Simulation summary

- Mn2Pd5Pb (C2/m, #12): r2SCAN rigidity modulus 52 GPa, modulus of elasticity 138 GPa
- TaGa (Cmcm), (112) surface: r2SCAN electron work function 4.4 eV
- Sc7Pd39BeAlSn8 (Imm2, #44), pair: Be Pd: a learned potential ML-potential energy change for the most favourable interchange of two atoms (ML-relaxed cells, not DFT-relaxed) -0.13 eV, E(lowest other ordering) − E(crystal) from an ML potential (ML-relaxed cells without DFT relaxation, smallest cells only unless clearly negative in another) 2 meV/atom
- KPb6MoS24 (Pm, #6): r2SCAN+rVV10 volume per atom 26 Å^3/atom